First-principles data

At the r2SCAN+rVV10//rev-vdW-DF2 level, AlH2(Me-amd) adsorbed on Al-terminated Ni2Al3(10-11) (Me-amd: N,N'-dimethylacetamidinate) (remark: the same calculation in rev-vdW-DF2 missed its lab check on binding energies) shows a harmonic free energy of adsorption at 10 Pa (200 °C) of -1.49 eV, a harmonic free energy of adsorption at 10 Pa (300 °C) of -1.14 eV and a harmonic free energy of adsorption at 10 Pa (400 °C) of -0.79 eV.